Simulation summary

* Ga vacancy near the interface of SiO₂ on the polar faces of Al₀.₂₅Ga₀.₇₅N, interface 1, metal-polar (0001) surface of Al₀.₂₅Ga₀.₇₅N adjoining SiO₂: site 5.8 Å within Al₀.₂₅Ga₀.₇₅N, bonded to 4 N: TASK (remark: one site in one model; the defect moves or rebonds away from this site; not converged with the cell's size; an unsure charge correction; the same calculation in HSE06 missed its lab check) effective correlation energy U (charge +3) 1.17 eV
* O interstitial in amorphous In-Ga-Zn-O (In:Ga:Zn = 2:1:1), site where it relaxes to a peroxide ion in the 0 charge state, with one O coordinated to In at 2.12 and 2.22 Å and the other to Zn at 2.01 Å and In at 2.16 Å: HSE06 (remark: a learned potential made the glass; not checked against measurements, and a related check on crystals missed; a single hole may be bound too weakly; one site in one model) effective correlation energy U -0.82 eV
* O interstitial in amorphous In-Ga-Zn-O (In:Ga:Zn = 2:1:2), at a site where it rests at charge 0 as a peroxide ion, with O bonded to Zn at 2.10 Å, In at 2.20 Å, In at 2.23 Å, and O bonded to In at 2.30 Å, In at 2.41 Å, In at 2.44 Å: HSE06 (relaxed in HSE06) (remark: a learned potential made the glass; not checked against measurements, and a related check on crystals missed; one site in one model) effective correlation energy U -0.72 eV
* interstitial In near the interface of amorphous SiO2 on amorphous InGaZnO4 (model 2), 0.6 Å into the amorphous SiO2 from interface 1, bonded to 6 O at charge +3, bonded to 6 O at charge +1: r2SCAN (remark: one site in one model; includes a wider rearrangement of the stack; not converged with the cell's size; the same calculation in HSE06 missed its lab check) effective correlation energy U (charge +2) -1.26 eV
* substitutional Ga on an Hf site near the amorphous HfO₂/amorphous InGaZn₄O₇ interface, layer: amorphous HfO₂, distance from interface 2: 1.2 Å, bonded atoms: 6 O: HISS (remark: one site in one model; involves a charge at which the stack's own anions bond to each other; not converged with the cell's size; the same calculation in HSE06 missed its lab check) effective correlation energy U (charge 0) -0.45 eV
* extra O atom at an interstitial site near the amorphous Al₂O₃/amorphous In₃GaZn₂O₈ interface, 5.6 Å from interface 1 in a-Al₂O₃, coordinated by 1 Al and 1 O in the 0 charge state and by 3 Al in the -2 charge state: HSE06 (remark: one site in one model; the defect moves or rebonds away from this site; its depth differs with its charge; this method missed its lab check) effective correlation energy U (charge -1) -0.26 eV
* Ga on Hf's site near the interface of amorphous HfO2 on amorphous InGa3Zn2O8, 1.9 Å into the amorphous HfO2 from interface 1, at a site bonded to 6 O: r2SCAN (remark: one site in one model; involves a charge at which the stack's own anions bond to each other; not converged with the cell's size; the same calculation in HSE06 missed its lab check) effective correlation energy U (charge 0) -0.23 eV
* near-interface O vacancy in SiO₂/Si(001), layer: amorphous SiO₂, distance from interface 2: 3.1 Å, bonded atoms: 2 Si: HSE06 (remark: one site in one model; its rebonding leaves an atom further out short of a bond; the defect moves or rebonds away from this site; this method missed its lab check) effective correlation energy U (charge -1) -0.53 eV
* extra O atom at an interstitial site near the amorphous Al₂O₃/amorphous SiO₂ interface, in amorphous Al₂O₃, 2.6 Å from interface 1, coordinated by 1 Al and 1 Si in charge state +1 and by 1 Al and 1 Si in charge state -2: HSE06 (remark: one site in one model; includes a wider rearrangement of the stack; the defect moves or rebonds away from this site; not converged with the cell's size; an unsure charge correction; its depth differs with its charge; this method missed its lab check) effective correlation energy U (charge -1) 0.33 eV
* O_i near the m-ZrO₂(001)/a-SiO₂ interface, 3.6 Å into the monoclinic ZrO2 from interface 1, bonded to 1 O + 3 Zr at charge +2, bonded to 3 Zr at charge -2: r2SCAN (remark: one site in one model; the defect moves or rebonds away from this site; its depth differs with its charge; the same calculation in HSE06 missed its lab check) effective correlation energy U (charge +1) -0.51 eV, effective correlation energy U (charge 0) 1.33 eV
* a Ga vacancy near the interface of SiO2 on the polar faces of GaN, 1.2 Å into the GaN from interface 2, the N face, (000-1), of GaN against SiO2, at a site bonded to 4 N: HSE06 (remark: one site in one model; the defect moves or rebonds away from this site; includes a wider rearrangement of the stack; not converged with the cell's size; this method missed its lab check) effective correlation energy U (charge 0) 1.06 eV, effective correlation energy U (charge -1) -0.85 eV
* As on Ga's site near the interface of Al2O3 on As-terminated GaAs(001), 2.5 Å into the GaAs from interface 2, the lower As-terminated (001) face of GaAs against Al2O3, at a site bonded to 4 As: HISS (remark: one site in one model; the same calculation in HSE06 missed its lab check) effective correlation energy U (charge +1) 0.09 eV
* O interstitial in amorphous In-Ga-Zn-O (In:Ga:Zn = 1:1:2), at a site where it rests at charge 0 as a peroxide ion, with O bonded to Zn at 1.97 Å, In at 2.17 Å, and O bonded to Zn at 2.06 Å, Zn at 2.06 Å, Zn at 2.41 Å: HISS (remark: a learned potential made the glass; not checked against measurements, and a related check on crystals missed; a single hole may be bound too weakly; one site in one model) effective correlation energy U -1.28 eV
* a Ge vacancy near the interface of SiO2 on Ge(001), 4.9 Å into the Ge from interface 1, at a site bonded to 4 Ge: HSE06 (remark: one site in one model; a nearby site is lower; a lower state of another sort isn't counted; not converged with the cell's size; this method missed its lab check) effective correlation energy U (charge -3) 0.30 eV
* Al vacancy near the interface of Al₀.₂₅Ga₀.₇₅N strained in-plane to the GaN(0001) lattice, 4.2 Å from interface 1 toward the Al₀.₂₅Ga₀.₇₅N interior, Ga-face ((0001)) GaN abutting Al₀.₂₅Ga₀.₇₅N, 4 N neighbour shell: HSE06 (remark: one site in one model; a broken-symmetry spin state; this method missed its lab check) effective correlation energy U (charge 0) 0.70 eV
* interstitial H near the interface of amorphous HfO2 on amorphous Al2O3, 2.7 Å into the amorphous HfO2 from interface 1, bonded to 1 O at charge +1, bonded to 2 Hf at charge -1: r2SCAN (remark: one site in one model; includes a wider rearrangement of the stack; the H stays a proton, with its electrons on the stack's own atoms; its depth differs with its charge; the same calculation in HSE06 missed its lab check) effective correlation energy U (charge 0) -2.72 eV
* substitutional N on an O site near the amorphous Al₂O₃/amorphous InGaZnO₄ interface, layer: amorphous Al₂O₃, distance from interface 2: 1.4 Å, bonded atoms: 3 Al: HISS (remark: one site in one model; includes a wider rearrangement of the stack; not converged with the cell's size; the same calculation in HSE06 missed its lab check) effective correlation energy U (charge +2) -0.43 eV
* near-interface C_Si defect in Al₂O₃/4H-SiC(0001), 1.0 Å into 4H-SiC from interface 1, the Si face (0001) against Al₂O₃, site bonded to 3 C + 1 O: HSE06 (remark: one site in one model; includes a wider rearrangement of the stack; not converged with the cell's size; an unsure charge correction; this method missed its lab check) effective correlation energy U (charge -1) -2.13 eV
* H interstitial defect near the Al₂SiO₅–GaN(0001) interface, interface 2: amorphous Al₂SiO₅ on the (0001̄) N-terminated face of GaN, site 2.8 Å into the Al₂SiO₅, bonded to 1 O at q = +1, to 1 Al at q = -1: HISS (remark: one site in one model; its depth differs with its charge; the same calculation in HSE06 missed its lab check) effective correlation energy U (charge 0) -3.99 eV
* Hf on the Si site near the interface of HfO₂ on Si(001), 0.4 Å into amorphous HfO₂ from interface 2, the lower Si(001) face against HfO₂, site bonded to 2 O + 2 Si: HISS (remark: one site in one model; includes a wider rearrangement of the stack; the same calculation in HSE06 missed its lab check) effective correlation energy U (charge 0) 1.23 eV
* substitutional In on an Al site near the amorphous Al₂O₃/amorphous InGa₃Zn₂O₈ interface, layer: amorphous Al₂O₃, distance from interface 2: 2.3 Å, bonded atoms: 4 O: r2SCAN (remark: one site in one model; involves a charge at which the stack's own anions bond to each other; the same calculation in HSE06 missed its lab check) effective correlation energy U (charge +1) -0.02 eV
* C interstitial near the nitrided SiO₂/4H-SiC interface on the polar faces, 5.5 Å into the amorphous SiO2 from interface 1, the Si face, (0001), of 4H-SiC against nitrided SiO2, bonded to 1 O + 1 Si at charge +2, bonded to 1 O + 2 Si at charge -1: r2SCAN (remark: one site in one model; includes a wider rearrangement of the stack; the same calculation in HSE06 missed its lab check) effective correlation energy U (charge +1) -0.59 eV
* extra H atom at an interstitial site near the amorphous La₂O₃/amorphous SiO₂ interface, 4.0 Å inside a-La₂O₃ from interface 1, coordinated by 1 O (q = +2) or 2 La (q = -1): TASK (remark: one site in one model; the H stays a proton, with its electrons on the stack's own atoms; a charge may be bound only by the small cell; its depth differs with its charge; the same calculation in HSE06 missed its lab check) effective correlation energy U (charge 0) -2.38 eV
* interstitial O near the interface of SiO₂ on Si₀.₇₅Ge₀.₂₅(001) strained to Si, 0.8 Å deep in Si₀.₇₅Ge₀.₂₅ from interface 2, bonded to 2 Si in the 0 charge state and to 2 Si in the -2 state: HISS (remark: one site in one model; its rebonding leaves an atom further out short of a bond; the same calculation in HSE06 missed its lab check) effective correlation energy U (charge -1) -3.99 eV
* interstitial H atom close to the interface of a-Al₂O₃ with bixbyite-type In₂O₃(001), 2.6 Å into the bixbyite In2O3 from interface 2, bonded to 1 O at charge +1, bonded to 1 Al + 1 In at charge -1: HSE06 (remark: one site in one model; not converged with the cell's size; its depth differs with its charge; this method missed its lab check) effective correlation energy U (charge 0) -3.97 eV
* missing N atom near the interface of a HfO₂ film on GaN(0001), 0.9 Å into GaN from interface 2, N-polarity (0001̄) face of GaN touching HfO₂, 3 bonds to Ga and 1 to Hf: HSE06 (remark: one site in one model; the defect moves or rebonds away from this site; includes a wider rearrangement of the stack; this method missed its lab check) effective correlation energy U (charge +2) -0.10 eV, effective correlation energy U (charge +1) -0.11 eV
* Ga vacancy near the interface of Al₂O₃ on In₀.₅Ga₀.₅As(001) with As surface termination, In₀.₅Ga₀.₅As side of interface 2, 5.4 Å in, lower (001) face of In₀.₅Ga₀.₅As with As termination against Al₂O₃, 4 As first neighbours: HISS (remark: one site in one model; the defect moves or rebonds away from this site; includes a wider rearrangement of the stack; the same calculation in HSE06 missed its lab check) effective correlation energy U (charge -1) 0.72 eV, effective correlation energy U (charge -2) -0.23 eV
* near-interface O vacancy in a-SiO₂/β-Ga₂O₃(010), 0.9 Å from interface 1 on the β-Ga₂O₃ side, 3-fold Ga-coordinated site: HSE06 (remark: one site in one model; this method missed its lab check) effective correlation energy U (charge +1) -0.49 eV
* near-interface H interstitial in Al₂O₃/Si(001), 0.5 Å into the amorphous Al2O3 from interface 1, the upper (001) face of Si against Al2O3, bonded to 1 O at charge +1, bonded to 1 Al at charge -1: HSE06 (remark: one site in one model; its rebonding leaves an atom further out short of a bond; its depth differs with its charge; this method missed its lab check) effective correlation energy U (charge 0) -0.20 eV
* substitutional Fe on an In site near the amorphous HfO₂/amorphous In₃GaZn₂O₈ interface, layer: amorphous In₃GaZn₂O₈, distance from interface 2: 0.7 Å, bonded atoms: 6 O: HISS (remark: one site in one model; includes a wider rearrangement of the stack) effective correlation energy U (charge 0) 1.74 eV
* vacant O site near the amorphous Al₂O₃/monolayer MoS₂ interface, layer: amorphous Al₂O₃, distance from interface 2: 3.8 Å, bonded atoms: 3 Al: TASK (remark: one site in one model; a nearby site is lower; a lower state of another sort isn't counted; not converged with the cell's size; a lower structure may be missing; the same calculation in HSE06 missed its lab check) effective correlation energy U (charge +1) 0.47 eV
* O vacancy near the interface of HfO₂/SiO₂ on the Si(110) substrate, in amorphous SiO₂, 1.2 Å from interface 1 with the upper Si(110) face, site coordinated by 2 Si: TASK (remark: one site in one model; the defect moves or rebonds away from this site; a charge may be bound only by the small cell; the same calculation in HSE06 missed its lab check) effective correlation energy U (charge -1) 0.52 eV